| Crystal | Space group | Case | Theory | Remark | Result |
|---|---|---|---|---|---|
| Hf2Zr3Sb3 | P63/mcm, hexagonal | H_{i}^{0} center, periodic cell with 32 atoms | DFT-HSE06 | - | DOS within ~0.4 eV of E_F 0.590 states/eV per atom |
| Ba5Al6 | P-6m2, hexagonal | Rb_{Ba} center (5-fold site), 1 of 15 replaced | DFT-r2SCAN | - | DOS within ~0.4 eV of E_F 0.609 states/eV per atom |
| Zr6NbC7 | R-3m, rhombohedral | Vac_{Zr}^{0} center (site 1 of 3), periodic cell with 42 atoms | DFT-PBEsol | doubtful: the cell's symmetry or starting geometry may have kept it from a lower structure | DOS within ~0.4 eV of E_F 0.303 states/eV per atom |
| Hf3PdNiAuAl3 | P3, trigonal | Pd_{Hf}^{0} center, periodic cell with 27 atoms | MS0 | - | DOS within ~0.4 eV of E_F 0.547 states/eV per atom |
| Fe13Ge3 | Pm-3m, cubic | - | BEEF-vdW | - | DOS within ~0.4 eV of E_F 0.883 states/eV per atom; spin polarization near the Fermi level -17.67 %; maximum local spin moment 2.448 Bohr magnetons |
| Ti10Ga3As3 | P-62m, hexagonal | Ti_{i}^{0} center, periodic cell with 48 atoms | DFT-HSE06 | - | DOS within ~0.4 eV of E_F 0.468 states/eV per atom |
| PtNi2Si3 | R3m, rhombohedral | Bi_{Si} center (site 1 of 3), 1 of 12 replaced | DFT-HSE06 | - | DOS within ~0.4 eV of E_F 0.303 states/eV per atom |
| HfPt6Cu | P4/mmm | neutral Pt-on-Cu antisite, 32-atom cell | DFT-r2SCAN | - | DOS within ~0.4 eV of E_F 0.775 states/eV per atom |
| VZn7 | Fm-3m, cubic | Cr_{V} center, 1 of 4 replaced | DFT-r2SCAN | doubtful | DOS within ~0.4 eV of E_F 0.334 states/eV per atom; spin polarization near the Fermi level -17.88 %; net spin magnetic moment per cell 2.96 Bohr magnetons; maximum local spin moment 3.197 Bohr magnetons |
| NbCo4Ag | F-43m, cubic | H_{i}^{0} center, periodic cell with 24 atoms | TM | - | DOS within ~0.4 eV of E_F 1.091 states/eV per atom; spin polarization near the Fermi level -46.44 %; net spin magnetic moment per cell 17.66 Bohr magnetons; maximum local spin moment 1.445 Bohr magnetons |
| 4Hc-TaSe2 | - | W_{Ta} center (site 1 of 2), 1 of 12 replaced | optB88-vdW | - | DOS within ~0.4 eV of E_F 0.655 states/eV per atom |
| W2Au10ZnPd3 | Amm2, orthorhombic | - | TM | - | DOS within ~0.4 eV of E_F 0.669 states/eV per atom |
| Hf2ZrNbS8 | Pm | - | r²SCAN+D3(BJ) | - | DOS within ~0.4 eV of E_F 0.303 states/eV per atom |
| MgCuSb | Cmc21 | - | TASK | - | DOS within ~0.4 eV of E_F 0.041 states/eV per atom |
| Ba2Al4Si3Ge | C222, orthorhombic | Sb_{Si} center (5-fold site), 1 of 9 replaced | r²SCAN+SOC | - | DOS within ~0.4 eV of E_F 0.337 states/eV per atom |
| CdSn3Te4 | P4/mmm, tetragonal | Sb_{Sn} center (site 1 of 2), 1 of 12 replaced | DFT-PBEsol | doubtful | DOS within ~0.4 eV of E_F 0.223 states/eV per atom |
| gamma1-Cu9Al4 | - | - | DFT-HSE06 | - | DOS within ~0.4 eV of E_F 0.142 states/eV per atom |
| Nb13Au3 | Pmmm, orthorhombic | - | SOGGA | - | DOS within ~0.4 eV of E_F 1.062 states/eV per atom |
| Sr2AuZn3 | Fmmm, orthorhombic | Cd_{Zn} center (site 2 of 2), 1 of 18 replaced | r²SCAN+D3(BJ)-ATM | - | DOS within ~0.4 eV of E_F 0.589 states/eV per atom |
| In3Sn | Pm-3m, cubic | Vac_{In}^{0} center, periodic cell with 32 atoms | DFT-HSE06 | doubtful | DOS within ~0.4 eV of E_F 0.473 states/eV per atom |
| TiTa2Nb5 | I4/mmm | - | OFR2 | - | DOS within ~0.4 eV of E_F 1.531 states/eV per atom |
| LaPdHg | P31m, trigonal | Co_{Pd} center (next to 6 Hg and 3 La), 1 of 9 replaced | DFT-r2SCAN | - | DOS within ~0.4 eV of E_F 0.675 states/eV per atom; spin polarization near the Fermi level -2.52 %; net spin magnetic moment per cell 1.539 Bohr magnetons; maximum local spin moment 1.815 Bohr magnetons |
| Sc6IrAg5 | Immm, orthorhombic | - | DFT-PBEsol | - | DOS within ~0.4 eV of E_F 0.831 states/eV per atom |
| perovskite NaOsO3 | - | - | DFT-PBEsol | - | DOS within ~0.4 eV of E_F 0.619 states/eV per atom; G_H 90.95 GPa; isotropic Young's modulus in the Voigt–Reuss–Hill (VRH) scheme 227.7 GPa; Poisson's ratio (Hill) 0.251; longitudinal wave velocity of the polycrystalline aggregate 5.823 km/s; shear sound speed (polycrystalline) 3.355 km/s |
| NbIr3 | Pm-3m, cubic | W_{Nb} center, 1 of 8 replaced | DFT-r2SCAN | - | DOS within ~0.4 eV of E_F 0.364 states/eV per atom |
| Mg5Pt6Al | Immm, orthorhombic | Au_{Pt} center (13-fold site), 1 of 12 replaced | rev-vdW-DF2 | - | DOS within ~0.4 eV of E_F 0.229 states/eV per atom |
| RhSn2 | I4/mcm, tetragonal | - | DFT (LDA) | - | DOS within ~0.4 eV of E_F 0.414 states/eV per atom |
| TaNb2Si6 | C222 | - | OFR2 | - | DOS within ~0.4 eV of E_F 0.303 states/eV per atom |
| Mg2RhAu | Fm-3m, cubic | - | DFT-HSE06 | - | DOS within ~0.4 eV of E_F 0.325 states/eV per atom |
| SnSi7GeC | Cm, monoclinic | - | BLYP | - | DOS within ~0.4 eV of E_F 0.090 states/eV per atom |
| CaYPd5Si2 | P4/mmm, tetragonal | Vac_{Si}^{0} center, periodic cell with 36 atoms | r²SCAN+rVV10 | - | DOS within ~0.4 eV of E_F 0.430 states/eV per atom |
| ScCu5 | F-43m | Ta substituting for Sc, 1 in 4 | DFT-r2SCAN | - | DOS within ~0.4 eV of E_F 0.481 states/eV per atom |